PET-OMAD-S+D3(BJ) (machine-learned potential) gives CsKNaLiTe<sub>2</sub> in Pmm2, No. 25 an excess enthalpy over a mechanical mixture of P4mm CsKNa<sub>2</sub>Te<sub>2</sub> and P4mm CsKLi<sub>2</sub>Te<sub>2</sub> of 21.52 meV atom⁻¹.